Computed values

## Cs3 Nb1 O8 (space group I-42m, tetragonal)
SevenNet-l3i5 (machine-learned potential) results
lowest optical phonon at the zone centre (negative if imaginary): 33.47 cm⁻¹